First-principles data

Formula & Space group & Case & Functional & Remark & Result \\
\hline
rhodium interstitial in amorphous La2Si2O7 & - & in charge state +1, mean value across supercells & r2SCAN & a learned potential made the glass & Bader net charge qB of Rh at the top of the migration barrier 0.56 e; M_tot (migration transition state) 0.0 μ_B; distance between Rh and the closest neighboring atom in the activated state of migration 2.02 Å; host strain energy at the saddle point of the hop 2.45 eV \\
clean (111) surface of rhodium & - & surface Rh atom (bonded to 9 Rh, and to S of the adsorbate; 0.1 Å above the adsorbate-free surface's top heavy atom; one of 2 alike) beside intact adsorbed MeSH, surface coverage 1.01 nm⁻² & r2SCAN on r2SCAN+rVV10 geometries & at best metastable, as a reacted form is lower & Bader charge on Rh in the ground state -0.01 e; Bader charge of Rh with the core hole (hole charge included) -0.11 e \\
NbC (niobium carbide) & Fm-3m & vacancy-assisted Rh migration, substituting for Nb, as a complex with a vacant Nb site & r2SCAN & - & QTAIM charge of Rh in the ground-state configuration 0.56 e; μ(Rh) in the lowest-energy state 0 μ_B; relaxation volume in the lowest-energy state -4.5 Å3; minimum Rh-C distance in the ground state 2.17 Å \\